- Ir4Rh5W (space group P1): DFT-r2SCAN resistivity times mean free path along worst axis 9.97 ×10⁻¹⁶ Ω m²
- Ir2RhSi2 (space group P-3m1): DFT-r2SCAN states at Fermi level with spin-orbit coupling 0.19 per eV per atom, cohesive energy with spin-orbit coupling 6.20 eV/atom
- Mo2WTe2Se2S2 (space group P3m1): r2SCAN+rVV10 density 7.19 g/cm³
- AuCu2Y4Sb8 (space group I-42m): DFT-r2SCAN nearest neighbours (Cu–Sb) 2.65 Å, nearest neighbours (Au–Sb) 2.76 Å, nearest neighbours (Sb–Sb) 3.05 Å, nearest neighbours (Y–Sb) 3.15 Å